DFT results

Task: estimate the r2SCAN on r2SCAN+rVV10 geometries result for Ti on the Al site at the 180° domain boundary on the (10-10) plane in wurtzite AlN (the zigzag inversion boundary IDB*, charge +1, one defect per 185 Å² of wall, wall moving held flat) (remark: not checked against measurements; uncorrected for its images' field, which can attract the wall).
Answer: activation energy of the single wall step that crosses the defect, taken in the easier direction 5.551 eV, Ea for the wall step through the defect, harder direction 5.583 eV, largest overall uphill energy for the domain wall to get past the defect, easier of the two directions 6.077 eV and overall barrier to wall passage through the defect, higher-barrier direction 6.080 eV